Calculated properties

crystal  space group  system  theory  remark  result
amorphous SiO2 with 4.1 OH per nm²  -  reaction O-H* + O-InMe2* → (O)2InMe* + CH4 (later ligand exchange; following O-H* + InMe3 → O-InMe2* + CH4; the grafted In is bonded to one O of the surface), 1.45 nm² cell  transition-state theory on r2SCAN+rVV10  this method missed its lab check on barriers; one patch of a glass that a learned potential made  log10 of the rate constant in s⁻¹ at 100 °C 1.8; log10 of the rate constant in s⁻¹ at 200 °C 4.1; log10 of the rate constant in s⁻¹ at 300 °C 5.5; log10 of the rate constant in s⁻¹ at 400 °C 6.6
CH3CN(a) → CH2CN(a) + H(a) on the Co(0001) facet  -  -  r2SCAN+rVV10//rev-vdW-DF2  the same calculation in rev-vdW-DF2 missed its lab check  activation energy (E_a) relative to the adsorbed reactant state 1.07 eV; transition-state energy relative to the gas-phase reactant -0.89 eV
Ga-Zn-O in the amorphous phase (Ga:Zn at. ratio 5:1)  -  O atom (bonded to 4 Ga at 1.91 to 2.13 Å), defect-free, quenched sample 1  HSE06 on r2SCAN geometries  such values missed their lab check; a learned potential made the glass  ¹⁷O quadrupole coupling constant (C_Q) 1.74 MHz
0.25 ML O(hcp)/Ru(0001)-(2×2)  -  O atom (bonded to 3 Ru of the surface) of reacted N2O (split into N2 (on Ru) and O (on Ru)), coverage 0.99 per nm²  r2SCAN ΔSCF on r2SCAN+rVV10 geometries  other products may be lower  oxygen 1s electron binding energy below the Fermi level after calibration against a single experimental peak 529.94 eV
H-adatom–W-vacancy complex in a free-standing 2H-WS2 monolayer  -  -  rev-vdW-DF2  a lower bound, as the guest's own compounds aren't counted; not checked against measurements  energy of formation when neutral, tungsten-rich, taking hydrogen from H2 gas 6.11 eV; energy of formation when neutral, sulfur-rich, taking hydrogen from H2 gas 3.62 eV
Ni-doped Ir(111) with 0.25 ML Ni substituted in the surface layer  -  -  RPBE  the added element's arrangement is assumed  workfunction 5.23 eV
clean (100) surface of TiN  -  reaction Si(nPr)Cl3 → Si(nPr)Cl2* + Cl* (Si(nPr)Cl3 = trichloro(propyl)silane), 1.16 nm² cell, gas at 10 Pa  transition-state theory on optB88-vdW//r2SCAN+rVV10  r2SCAN+rVV10 missed its lab check on sticking probabilities  activation energy of the reaction from the adsorbed state, from the local Arrhenius slope at 250 °C 0.15 eV; log10 of the forward rate constant from the adsorbed state (s⁻¹) at 250 °C 11.6; decadic logarithm of the reverse reaction rate constant, k in s⁻¹, at 250 °C 9.2; lg(r_f / s⁻¹) per site, reverse reaction excluded, T = 250 °C 4.2
gas-phase reaction HfCp2Cl2 + Si(OH)3(Si(OH)3) → Hf(Si(OH)3)Cp2Cl + SiCl(OH)3  -  second reactant: a molecular model of an oxygen vacancy, which is an Si-Si bond; surface modeled: silica  transition-state theory with Eckart tunneling on PW6B95-D3(BJ)//ωB97X-D3(BJ)  not checked against measurements; another of the model's groups binds in the highest saddle, which may lie too low  log10 of the high-pressure-limit rate constant (cm³ molecule⁻¹ s⁻¹) at 100 °C -32.1; log10 of the high-pressure-limit rate constant (cm³ molecule⁻¹ s⁻¹) at 200 °C -29.1; log10 of the high-pressure-limit rate constant (cm³ molecule⁻¹ s⁻¹) at 300 °C -27.1; log10 of the high-pressure-limit rate constant (cm³ molecule⁻¹ s⁻¹) at 400 °C -25.7
single molybdenum adatom on molybdenum (110) with lead on a quarter of the top-layer lattice sites  -  -  RPBE  not checked against measurements; the adatom is metastable, as it's lower once it enters or rearranges the surface; the added element's arrangement is assumed  adatom migration barrier for hopping in the most favourable direction 1.401 eV; activation energy for adatom exchange with a surface atom 1.417 eV
gallium mononitride  P6_3mc, hexagonal  Ga-site Ca at an IDB* on the (10-10) plane, charge -1  r²SCAN  not checked against measurements  E_seg at the site nearest the fault plane, negative for binding -0.197 eV
ZB gallium monoarsenide  -  Ga-site Bi (BiGa), neutral, 1e20 defects/cm³, 300 K, relaxation-time approximation  r2SCAN + T-matrix and Boltzmann transport  this method missed its lab check  frequency below which phonons carry 50% of the heat 2.4 THz; MFP below which phonons contribute 50% of the lattice thermal conductivity 70 nm
scandium trialuminide  Pm-3m, cubic  suspended (100)-oriented film, 1.84 nm in thickness,, 9 atomic layers, both faces Al-terminated, 300 K, current along [010]  r²SCAN  not checked against measurements  width-normalised ballistic conductance for a chemical potential shift of -0.2 eV 13.5 G₀/nm; width-normalised ballistic conductance for a chemical potential shift of -0.1 eV 12.5 G₀/nm; width-normalised ballistic conductance for a chemical potential shift of +0.1 eV 10.9 G₀/nm; width-normalised ballistic conductance for a chemical potential shift of +0.2 eV 10.9 G₀/nm